First-principles data

Q: What does BEEF-vdW give for BiTaS4 in P2/m (remark: doubtful: so small a gap may close between the k-points)?
A: The theoretical band-gap energy is 0.03 eV.

Q: What does PBEsol give for Y2Ge2O7 (yttrium digermanate) in P4_32_12, #96?
A: The E_f is -2.68 eV atom⁻¹.

Task: estimate the PBEsol result for Co5Cu in Cmmm, #65 (+2.25% (100) biaxial strain, out-of-plane dimension fixed).
Answer: net spin moment 1.37 μB/atom

Task: estimate the PBEsol+D3(BJ) result for SnCdO2 in Pmm2, #25.
Answer: theoretical band-gap energy 0.54 eV

Task: estimate the r2SCAN result for HfTi3CN2 in P1.
Answer: first-shell C bond distance (max.) 2.223 Å

Q: What does r2SCAN give for AlMn3Te6 in Pm, #6 (P = 1.5 GPa)?
A: The N(E) within ~0.2 eV of EF is 0.500 states/eV per atom, the spin polarisation of the electronic states near the Fermi level is 29.65 % and the largest on-site spin moment is 3.804 Bohr magnetons.

Task: estimate the PBEsol result for MnFe4Co2Pd in I4/mmm.
Answer: K0 201 GPa

Q: What does BEEF-vdW give for CoIrRu4 in P3m1, #156 (-0.8% uniaxial deformation along [11-20])?
A: The net spin moment is 0.24 μB/atom.